| crystal | symmetry | method | remark | lowest zone-centre optic mode frequency (negative when imaginary) [1/cm] |
|---|---|---|---|---|
| Cd2SO4 | P2/c, No. 13 | MACE-MPA-0+D3(BJ) (machine-learned potential) | doubtful | 20.05 |
| C15 ZrCo2 | Fd-3m | r2SCAN meta-GGA | - | 114.2 |
| Ba3LaTa4Ir4 | I4mm | PET-MAD-S 1.6 (machine-learned potential) | - | 43.77 |
| SnPt2Ba5 | I4/mcm, No. 140 | SevenNet-l3i5 (machine-learned potential) | - | 29.34 |
| Ni5AuIn9 | P31m | DFT (PBEsol) | - | 47.53 |
| Ta4Mo3 | I4/mmm | EAM (force field) | - | 67.98 |
| InBPAs | R3m, No. 160 | PET-OMAD-S (machine-learned potential) | - | 36.48 |
| RbBaRhF6 | F-43m | DFT-LDA | - | 93.82 |